Computed values

With B2GP-PLYP-D3(BJ)//ωB97X-D3(BJ), we obtain for the gas-phase dissociative ionization e⁻ + BCl3(thf) → BCl2(thf) + Cl⁺ + 2 e⁻ (thf: tetrahydrofuran) (remark: not checked against measurements) a thermodynamic threshold (T = 0 K) of 17.84 eV.

With r2SCAN-D4//ωB97X-D3(BJ), we obtain for the ionizing electron–SiH3(OH) collision in the gas phase that yields the SiH3 cation, a neutral OH fragment and 2 free electrons (remark: not checked against measurements) a thermodynamic threshold (T = 0 K) of 13.32 eV.